Crystal  Symmetry  Case  Theory  Remark  Result  observed
Al5NP4  Imm2, orthorhombic  -  SCAN  -  electron band mass 0.45 m0  -
Bi2Se2Te  -  nanosheet  HSE06@PBE  -  calculated energy band gap 1.6 eV  -
SnPt2SSe5  -  nanosheet, uniaxial strain of +1% in the sheet plane, transverse to the shortest primitive vector, no Poisson relaxation  GGA-PBE  -  average distance from each atom to its closest neighbor 2.517 angstrom; out-of-plane distance between the outermost atoms 3.011 angstrom; minimum first-shell distance around S 2.416 angstrom; maximum first-shell S–neighbour separation r_max 2.449 angstrom  -
PbCdSeTe  R3m, rhombohedral  -0.8% uniaxial deformation along [0001]  AM05  -  E_strained − E_unstrained 0.224 meV per atom; σ (uniaxial, tension positive) -0.340 GPa  -
La4O4SSe  P2/m, monoclinic  +3.6% (001) biaxial strain  RPBE  -  calculated lowest direct band-gap energy E_dir 2.567 eV  -
SnMoS4  Cm, monoclinic  -  LDA  -  electronic density of states near the Fermi level (within about 0.2 eV) 0.325 states/eV per atom  -
CrSi2  Fm-3m, cubic  -  GGA-PBE  -  electronic density of states near the Fermi level (within about 0.2 eV) 0.660 states/eV per atom; ⟨vF⟩ 4.839 10⁵ m/s; spin polarisation of the electronic states near the Fermi level -7.72 %; maximum site-projected spin moment 2.460 μ_B; structural energy difference relative to the P6422 form 533.6 meV per atom  -
SiO2  P6222, hexagonal  -  r²SCAN  -  calculated energy band gap 6.1 eV  SiO2 (quartz, P3121): band gap = 9.0 eV (approximate)
In2PAs  P3m1, trigonal  -  revTPSS  -  average volume per atom 27 Å3/atom  -
HfNBr  -  sheet, +1% biaxial strain in its plane  PBE0@PBE  -  electron affinity 3.3 eV  -
wurtzite BeTe  -  (0001) plane strained biaxially by +1.5%, remaining dimensions unchanged  GW (G₀W₀@PBEsol)  -  calculated lowest direct band-gap energy E_dir 3.507 eV  unstrained BeTe (zinc blende, F-43m): smallest direct gap = 4.1 eV (300 K, optical reflection)
CdIn2SnO4  P-3m1  -  SevenNet-0 (machine-learned potential)  doubtful: it includes the strain energy of another functional's geometry  heat of formation -1.0 eV/atom  -